Calculations on cyclo[CH2CHCHCHCHCH] adsorbed on Ru(0001) precovered with 3.9 CO per nm² (1.02 nm² cell) with rev-vdW-DF2 yield a net adsorbate charge (Bader partitioning of the electron density) of -0.23 e, a change in surface work function after adsorption of -0.64 eV and a maximum harmonic vibrational wavenumber of the adsorbate of 3050 cm^-1. With rev-vdW-DF2, we obtain for H2 adsorbed on Rh(111) precovered with 4.0 CHC per nm² (1.01 nm² cell) (remark: the surface itself rearranges; an adsorbed state may be short-lived) a net adsorbate charge (Bader partitioning of the electron density) of 0.02 e, a change in surface work function after adsorption of -0.10 eV and a maximum harmonic vibrational wavenumber of the adsorbate of 2415 cm^-1. With rev-vdW-DF2, we obtain for CH3CH(CH3)OH adsorbed on Ir(111) with a precoverage of 2.9 CH2CHCH2 nm⁻² (1.03 nm² cell) (remark: the layer rearranges into a higher form than its reference, and a lower one may exist) a net adsorbate charge (Bader partitioning of the electron density) of 0.07 e, a change in surface work function after adsorption of -0.10 eV and a maximum harmonic vibrational wavenumber of the adsorbate of 3513 cm^-1. Calculations on HCO adsorbed on Mo(110) precovered with 4.5 N(CH3)2 per nm² (1.12 nm² cell) with rev-vdW-DF2 yield a net adsorbate charge (Bader partitioning of the electron density) of -1.18 e, a change in surface work function after adsorption of 0.04 eV and a maximum harmonic vibrational wavenumber of the adsorbate of 2864 cm^-1.